First-principles data

V3Rh2 (I4/mmm) by HSE06 → average DOS within approximately ±0.2 eV of the Fermi level 0.763 states/eV per atom
Ta4Ir (I4/m) by PBEsol → average DOS within approximately ±0.2 eV of the Fermi level 0.590 states/eV per atom
Zr4CoAg (P4/mmm), (110) surface, 6.8 Å film by HSE12s → average DOS within approximately ±0.2 eV of the Fermi level 0.594 states/eV per atom, max. atomic spin moment ms 1.934 Bohr magnetons
tetragonal Ag3PdSc4(110) surface (P4/mmm, no. 123), film 4.7 angstroms in thickness by r2SCAN → average DOS within approximately ±0.2 eV of the Fermi level 1.048 states/eV per atom
cubic MnNbRuTi (F-43m, no. 216) by HISS → average DOS within approximately ±0.2 eV of the Fermi level 0.205 states/eV per atom, average band velocity magnitude at EF 4.978 10⁵ m/s
rock-salt thulium monosulphide by SOGGA (remark: doubtful: the average over energy may be far from the value at the Fermi level itself, and can even change the other way) → average DOS within approximately ±0.2 eV of the Fermi level 4.325 states/eV per atom
SrPt2Ge (P63/mmc), (10-10) surface, 11.3 Å film by r2SCAN+SOC → average DOS within approximately ±0.2 eV of the Fermi level 0.434 states/eV per atom
tetragonal GeLaRh(110) surface (I41md, no. 109), film 7.6 angstroms in thickness by r2SCAN → average DOS within approximately ±0.2 eV of the Fermi level 0.626 states/eV per atom